Simulation summary

Compound, Symmetry, Case, Functional, Remark, Lowest zone-centre optic mode frequency (negative when imaginary) [cm^-1]
zinc-blende mercury(II) selenide, F4̄3m, -1.2% biaxial strain in the (111) plane, r2SCAN, -, 118.7
zinc-blende cadmium(II) telluride, F4̄3m, "+2.4% biaxial strain in the (001) plane, other dimensions held", PBE+D3(BJ), -, 133.7
WSSe, -, "sheet, +1% uniaxial strain in its plane, at right angles to a shortest lattice vector", GFN1-xTB (tight binding), -, 96.75
rutile titanium(IV) oxide, -, +0.75% biaxial strain in the (001) plane, PBEsol, doubtful, 84.03
Cd₄Te₃Se, P4̄3m, +1.5% biaxial strain in the (111) plane, PET-OMAD-S (machine-learned potential), -, 35.24
WMoO6, Pmm2, -, PET-MAD-S 1.6 (machine-learned potential), -, -246.8
antifluorite dimagnesium stannide, -, -, r2SCAN, -, 194.3
TaNbP2, P-6, -, PET-OMAD-S (machine-learned potential), -, -27.47